Computed values

compound, symmetry, system, theory, remark, result
Ta8Ga2AlGeC4, Imm2, -, DFT-r2SCAN, -, enthalpy of formation -0.57 eV atom⁻¹
Al3Ni2Pt, P-3m1, "(10-10) surface plane, t_film = 7.2 Å", DFT-HSE06, -, computed bandgap energy 0.00 eV
GaNiPdSc, F-43m, "(110) surface plane, t_film = 10.9 Å", DFT-r2SCAN, -, electron work function 3.94 eV
Ag2Si4Bi5As, P1, -, PET-OMAD-S (machine-learned potential), -, isotropic shear modulus μ (Hill approximation) 8.23 GPa; Hill Young's modulus EH 22.10 GPa; highest phonon frequency at q = 0 for the cell used in the calculation 324.8 cm⁻¹; formation energy referenced to the Cc phases of AgSi2As3 and AgSi2Bi3 2.504 meV/atom; Hill-averaged Poisson ratio 0.343; polycrystalline P-wave velocity 2.203 km s⁻¹
TaMoSi, Pnma, "(100) surface, 13.6 Å film", AM05, -, electron work function 3.07 eV
AlNiPt2Co2, P4mm, "(110) surface plane, t_film = 7.6 Å", DFT-r2SCAN, doubtful, net spin moment 0.78 μB/atom
GaIn5P5Sb, Pmm2, "neutral missing In atom (site 2 of 5), supercell of 24 atoms", DFT-r2SCAN, doubtful, net magnetic moment of the simulation cell (spin only) 0.379 μB; maximum atom-resolved spin moment 0.046 μB
Ga2Au2Y, P4/nmm, "(100) surface plane, t_film = 10.6 Å", MS1, -, electron work function 4.41 eV
Sn3In8, C2/m, "(100) surface plane, t_film = 5.1 Å", vdW-DF, -, DOS within ~0.2 eV of EF 0.582 states/eV per atom
Sr2N2I, C2/c, "O on the N site, 1 of 12 replaced", DFT-HSE06, "doubtful: the cells may differ in a second way, such as a distortion that only some of them made, so their differences needn't come from the stated change", DOS within ~0.4 eV of EF 0.128 states/eV per atom
Pd6SiSb2, P-62m, -, MACE-MPA-0 (machine-learned potential), -, lowest q = 0 optical phonon frequency ν_opt (minus sign if imaginary) 74.62 cm⁻¹
SnC7, P-43m, -, HISS, -, harmonic average of the effective mass of holes over crystal directions 0.331 m_e